First-principles data

ωB97M-V/SMD//B3LYP-D4 run on aqueous reaction in which the HO2⁻ anion oxidizes the silicon–germanium bond of the SiGe model cluster SiH2F-GeH3, 3 further explicit waters, etchant at 1 mol/L, multistep oxidation (remark: this method missed its lab check; another path, with a much lower barrier, may be taken instead; ωB97M-V's barriers for Ge and SiGe are far above those from measured etch rates) finished: Gibbs free energy barrier at 25 °C (largest rise from the reactants or any preceding minimum) = 36.3 kJ/mol, log₁₀(k_TST/s⁻¹) per bond (25 °C, [etchant] = 1 M) = 6.4